Calculated properties

The F_O–N_O center in sinoite (Si2N2O) (charge +1, spin 1/2, about Cs symmetry, nucleus: N with 2 Si at 1.70 Å, part of the defect and with the most spin) was studied in HSE06, where its N_p↑ − N_p↓ in the atom's PAW sphere equals 0.525 electrons.

A surface Hf atom (bonded to 6 O, and to O of the adsorbate; 1.0 Å below the adsorbate-free surface's top heavy atom) beside the adsorbed product of the step O-H* + O-MoO2Cl* → (O)2MoO2* + HCl (earlier: MoO2Cl2 binds at O-H and loses Cl as HCl) on monoclinic HfO2(001) hydroxylated to 7.6 bridged OH groups/nm² (coverage 0.95 per nm²) was studied in HSE06 ΔSCF on r2SCAN+rVV10 geometries (remark: its lab check passed, but had no case like this; its calibration, in a metal, may not carry over; the product may have lower forms; less sure for a transition metal in a compound), where its BE(Hf 4f7/2) relative to E_vac of the surface prior to adsorption (single-line experimental calibration) equals 21.37 eV.

gaseous SnMe2(tBu) (name: (tert-butyl)dimethyltin) was studied in binary-encounter-Bethe (BEB) theory on G0W0 levels//ωB97X-D3(BJ) (remark: not checked against measurements), where its σ_ion (total, electron impact, 50 eV) equals 22.7 Å², its σ_ion (total, electron impact, 70 eV) equals 23.4 Å², its σ_ion (total, electron impact, 100 eV) equals 22.2 Å², its σ_ion (total, electron impact, 200 eV) equals 17.0 Å², its σ_ion (total, electron impact, 500 eV) equals 9.70 Å² and its σ_ion (total, electron impact, 1000 eV) equals 5.81 Å².

The O_i defect in Ta5N6 [P6_3/mcm] (under 1 bar each of H2O and H2, if no compound forms) was studied in r2SCAN (remark: not checked against measurements; the real crystal is probably full of vacancies, unlike this ideal one), where its log10 of the oxygen solubility (atoms per host atom) at 100 °C equals -43.1, its log10 of the oxygen solubility (atoms per host atom) at 400 °C equals -25.0 and its log10 of the oxygen solubility (atoms per host atom) at 800 °C equals -16.5.

The reaction 1/2 I2(g) → I(surface) on bare Au(100) following iodine adsorption, 3.0 × 10¹⁴ cm⁻² I added (1.34 nm² cell) was studied in rev-vdW-DF2//r2SCAN+rVV10 (remark: r2SCAN+rVV10 missed its lab check), where its mean reaction energy between zero coverage and this coverage equals -1.29 eV and its average ΔE of reaction over the coverage range from 0.7 per nm² to the present coverage equals -1.29 eV.

Within HSE06 on r2SCAN geometries, an O atom (bonded to 2 Ga and 1 Zn; 3.52 Å from the defect) at an O vacancy (charge +2; the missing O was bonded to 1 In and 3 Ga; nearest metals In at 2.0 Å, Ga at 2.3 Å, Ga at 2.3 Å, Ga at 2.6 Å and Ga at 3.4 Å) in In-Ga-Zn oxide (amorphous, 1:2:1 metal atomic ratio) (remark: such values missed their lab check; a learned potential made the glass; includes a lasting rearrangement of the glass) is found to have a C_Q(¹⁷O) of 5.61 MHz.

Within HSE06 on r2SCAN geometries, a single Ag interstitial in amorphous sp² BN (charge +1, Fermi level at mid-gap, mean over cells' lowest sites) (remark: not checked against measurements; the glass is a bond-switching model; the glass settled further in some cells) is found to have a dissolution energy with respect to a free Ag atom of -1.51 eV.

one carbon atom introduced into the amorphous W4N structure (mean over cells, without zero-point energy) was studied in PBEsol on rescaled r2SCAN geometries (remark: not checked against measurements; a cell of the glass isn't fully settled; the settled glass's own saddles weren't calculated, which makes the barrier unsure; for H in metallic glasses such barriers are mostly above the measured ones; a learned potential made the glass), where its E_P per atom, from diamond equals 1.54 eV.

Within PBEsol on r2SCAN geometries, vacancy-mediated migration of gallium in MoC [P-6m2] (on C's site, paired with a vacancy of C) (remark: the same calculation in r2SCAN missed its lab check) is found to have an activation energy of diffusion at a fixed vacancy concentration of 1.91 eV.

a single Ni adatom on TiN(111), with a full layer of F in the places of the next N (unreacted with the surface) was studied in r2SCAN+rVV10 (remark: this method missed its lab check; rests on an intact structure that is metastable against reacting with the surface; an idealized termination), where its atomic binding energy to the surface, referenced to the atom in vacuum (positive if bound) equals 1.22 eV.

An O atom (bonded to N, and to Cu of the surface) of intact adsorbed Co(CO)3(NO) on bare Cu(111) surface (coverage 1.14 per nm²) was studied in PBEsol ΔSCF on r2SCAN+rVV10 geometries (remark: its lab check passed, but had no case like this), where its O 1s binding energy (referenced to the Fermi level, calibrated to one measured line) equals 530.55 eV.

gaseous SiEt2Cl2 (name: dichlorodiethylsilane) was studied in G0W0@ωB97X-D3(BJ)//ωB97X-D3(BJ) (remark: not checked against measurements), where its binding energy of occupied level 14, counted from the highest, with levels of like energy grouped equals 20.5 eV, its binding energy of occupied level 15, counted from the highest, with levels of like energy grouped equals 21.1 eV, its binding energy of occupied level 16, counted from the highest, with levels of like energy grouped equals 24.4 eV, its binding energy of occupied level 17, counted from the highest, with levels of like energy grouped equals 24.9 eV and its binding energy of occupied level 18, counted from the highest, with levels of like energy grouped equals 25.6 eV.

Within HSE06 on r2SCAN geometries, an O atom (bonded to 4 In; 3.80 Å from the defect) at interstitial H (charge -1; as H on metal; nearest metals In at 1.9 Å, In at 2.1 Å, In at 2.9 Å, In at 3.3 Å and In at 3.4 Å) in non-crystalline In2O3 (remark: such values missed their lab check; a learned potential made the glass; usually not the lowest form at this charge) is found to have a C_Q(¹⁷O) of 2.47 MHz.

Within r2SCAN+rVV10//rev-vdW-DF2, H atom transfer from adsorbed CH3N(CH3)CH2CH2NCH3 to the Al-terminated NiAl(100) surface, leaving CH3N(CH3)CH2CH2NCH2* (remark: not checked against measurements) is found to have a ΔE_r (each adsorbed species calculated separately) of -0.48 eV.

Within r2SCAN on HSE06 geometries, the Hf_La–Hf_La center in hexagonal La2O3 (charge +1, spin 1/2, about C1 symmetry, nucleus: La with 7 O at 2.40 to 2.85 Å, 5.08 Å from the atom with the most spin) (remark: this charge is never the stable one; the isotropic part lacks core polarization) is found to have an A_iso(¹³⁹La) of -11.6 MHz and a lanthanum-139 axial hyperfine parameter b (with A∥ = a + 2b) of 3.21 MHz.

Within HSE06 at r2SCAN's lattice, the C_O–La_Zr center in HfZrO4 [Pc] (polar orthorhombic phase, Hf and Zr in alternate (001) planes, charge +1, at a 4-fold site of O, C1 symmetry) (remark: the structure may be metastable in r2SCAN) is found to have an interatomic distance d_C–O from the defect C, averaged over 2 adjacent O atoms of 1.484 Å.

The reaction O-Si(OH)(OEt)2* + H2O → O-Si(OH)2(OEt)* + EtOH (co-reactant's ligand exchange; following O-H* + Si(OEt)4 → O-Si(OEt)3* + EtOH and then O-Si(OEt)3* + H2O → O-Si(OH)(OEt)2* + EtOH; the grafted Si is bonded to one O of the surface) on α-cristobalite SiO2(101) with 4.9 single silanols per nm² (1.63 nm² cell) was studied in rev-vdW-DF2//r2SCAN+rVV10 (remark: r2SCAN+rVV10 missed its lab check on barriers; a higher saddle may lie on the way), where its transition-state energy above the adsorbed reactants equals 1.20 eV, its relative energy of the TS (separated reactants = 0) equals 0.46 eV and its reverse barrier from the adsorbed products equals 1.11 eV.

Within RPBE//rev-vdW-DF2, HCOO adsorbed on a Ru(0001) slab already carrying 1.3 chd per nm² (1.59 nm² cell, chd: 1,3-cyclohexadiene) (remark: the same calculation in rev-vdW-DF2 missed its lab check on clean surfaces; the search may have missed a lower arrangement of the layer; the clean surface's cell may differ in width) is found to have a change in adsorbate binding energy from the clean surface (positive = weakened, negative = strengthened) of 0.06 eV.

Randomly distributed substitutional Sn on Ir sites in Ir [Fm-3m] (12.0 per 100 lattice sites, atoms at rest, averaged over directions) was studied in PBEsol + Kubo-Greenwood, where its residual electrical resistivity equals 57.3 uOhm cm and its concentration-normalised residual resistivity of the defects equals 4.8 μΩ cm per % of sites.

Within optB86b-vdW on r2SCAN geometries, vacancy-mediated migration of osmium in V2AlC [P6_3/mmc] (on Al's site, paired with a vacancy of Al) (remark: not checked against measurements; activation energies built on it missed their lab check) is found to have a migration barrier within the (001) plane of 1.26 eV and a highest saddle-point energy for solute jumps, relative to the most stable solute–vacancy pair of 1.26 eV.

the gas-phase ligand exchange YCl3 + SiH2I2 → YCl2I + SiH2ClI was studied in CCSD(T)//ωB97X-D3(BJ) (remark: not checked against measurements), where its enthalpy change from reactants to products at 298 K equals -5.8 kJ/mol.

Within r2SCAN, O-site C with added H close to the a-Al2O3/a-InGaZn4O7 interface (6.6 Å into the amorphous InGaZn4O7 from interface 1) (remark: one site in one model; includes a wider rearrangement of the stack; the passivant doesn't stay bonded at the defect; not checked against measurements) is found to have a detachment energy of hydrogen as a free atom, with the charge state staying at +2 of 1.86 eV, a detachment energy of hydrogen as a free atom, with the charge state staying at +1 of 3.13 eV, a detachment energy of hydrogen as a free atom, with the charge state staying at 0 of 3.11 eV and a detachment energy of hydrogen as a free atom, with the charge state staying at -1 of 3.89 eV.

Within B2GP-PLYP-D3(BJ)//ωB97X-D3(BJ), the gas-phase ion-pair formation e⁻ + Co(NH2)(cod) → Co(NH2)⁻ + cod⁺ + e⁻ (cod: 1,5-cyclooctadiene) (remark: not checked against measurements; spin-contaminated) is found to have a thermodynamic threshold (T = 0 K) of 9.41 eV.

Within RPBE, migration of the Pd_Ni–V_Ni pair in fcc Ni (path: the lowest for long-range travel) (remark: a rival form or path lies close; this method missed its lab check) is found to have a migration energy E_m at ΔV/V_0 = -1.5% (hydrostatic) of 1.039 eV, a migration energy E_m at ΔV/V_0 = +1.5% (hydrostatic) of 0.994 eV, a migration energy at -2% biaxial strain in the (111) plane for the most favorable orientation of 1.009 eV, a migration energy at +2% biaxial strain in the (111) plane for the most favorable orientation of 0.912 eV, an activation energy for migration in the most favorable orientation, uniaxially stressed along [100] to -1% strain of 0.987 eV and an activation energy for migration in the most favorable orientation, uniaxially stressed along [100] to +1% strain of 0.949 eV.